Computed values

CuMoO4 (Cmcm), neutral Mo vacancy, 36-atom cell by DFT-r2SCAN -> average outward displacement of the defect's nearest neighbors -0.200 Å, maximum host-atom displacement 0.778 Å
rhombohedral VZrCN (R$\bar{3}$m), neutral missing carbon atom, 32 atoms/cell by DFT-r2SCAN -> average outward displacement of the defect's nearest neighbors 0.102 Å, maximum host-atom displacement 0.188 Å
InAl5P2As4 (P1), neutral As vacancy (site 3 of 4), 24-atom cell by DFT-r2SCAN -> average outward displacement of the defect's nearest neighbors -0.107 Å, maximum host-atom displacement 0.773 Å
monoclinic ordered Cs$_{0.25}$Rb$_{0.25}$K$_{0.5}$Cl (P2/m), neutral missing potassium atom (site 2 of 2), 32 atoms/cell by DFT-r2SCAN -> average outward displacement of the defect's nearest neighbors 0.170 Å, maximum host-atom displacement 0.189 Å